Simulation summary

HSE06 hybrid DFT gives ordered Sn0.5Ge2.5C (Cmm2, No. 35) (P = 8 GPa) a theoretical band gap of 0.00 eV.
optB88-vdW predicts that PtNi2Si4 (R-3m, No. 166) (P = 3 GPa) has a theoretical band gap of 0.00 eV.